DFT results

## nitrogen (N) (P6₃/mmc), +3% [11-20] uniaxial strain
r2SCAN+rVV10 results
E_strained − E_unstrained: 0.070 meV atom⁻¹
stress along the uniaxial loading direction (positive for tension): 0.130 GPa